DFT results

The (10-11) face of ScPt3Ga3 [R-3] (11.0 Å film) was studied in MACE-MPA-0 (machine-learned potential), where its specific surface energy equals 1.08 J/m^2.
Within HISS, the (100) face of ordered Cs0.5Rb0.5BrF [I4mm] (8.3 Å film) (remark: doubtful: it includes the strain energy of another functional's geometry) is found to have a specific surface energy of 0.21 J/m^2.
The (110) face of Ir3Rh2 [I4/mmm] (3.8 Å film) was studied in PET-OMAD-S (machine-learned potential), where its specific surface energy equals 2.84 J/m^2.
Within DFT-r2SCAN, the (100) face of LaPdCuSn2 [P2_1/m] (9.1 Å film) is found to have a specific surface energy of 1.04 J/m^2.
Within r2SCAN-L, the (001) face of ScAgSe2 [P2_12_12_1] (19.6 Å film) (remark: doubtful: it includes the strain energy of another functional's geometry) is found to have a specific surface energy of 0.46 J/m^2.
Within r2SCAN+SOC, the (001) face of Ti5NbRu6 [Immm] (19.5 Å film) (remark: doubtful: it includes the strain energy of another functional's geometry) is found to have a specific surface energy of 2.66 J/m^2.
The (110) face of Ti2NbRh3 [P4/mmm] (6.2 Å film) was studied in DFT-r2SCAN, where its specific surface energy equals 2.11 J/m^2.
The (110) face of ZrPbO4 [I4_1/a] (7.4 Å film) was studied in WC (remark: doubtful: it includes the strain energy of another functional's geometry), where its specific surface energy equals 1.19 J/m^2.